Computed values

DFT-r2SCAN run on ZrNiAl in P-62m finished: incompressibility = 148 GPa
DFT-r2SCAN run on AuIn₄Ni in No. 123 finished: first-neighbor distance r(Ni–In) = 2.68 Å, first-neighbor distance r(Au–In) = 2.83 Å
r²SCAN+rVV10 shifted to the HSE06 gap run on Bi₄Ca₁₂N₃P in No. 229 finished: static refractive index n(0) = 3.14, ion-clamped dielectric constant = 9.83, n at 589 nm = 3.49, optical absorption edge at 1 μm⁻¹ (direct transitions only) = 0.95 eV, theoretical absorption threshold measured from the band-gap energy = 0.03 eV, optical absorption edge at 10 μm⁻¹ (direct transitions only) = 1.90 eV
r²SCAN+rVV10 run on Na2CuNbS4 in P-42m finished: atomic volume = 31.9 Å³ per atom
DFT-r2SCAN run on VWRhPt in Pmmm finished: volume-normalized absorption cross section of a small nanosphere in water (400–700 nm) = 9.1 μm²/μm³, volume-normalized absorption cross section of a small nanosphere in water (700–1350 nm) = 3.5 μm²/μm³
DFT-r2SCAN run on Ba2In7Sn in P-4m2 finished: spectral extent of optical hyperbolicity = 0.00 eV, average interband ε₂ between 800 and 2500 nm = 30
DFT-HSE06 run on Ir₅O₁₅Sr₆ in No. 155 finished: theoretical band-gap energy = 1.39 eV
r²SCAN+rVV10 run on Ba3Au4Bi4 in Immm finished: theoretical band gap including spin-orbit coupling = 0.00 eV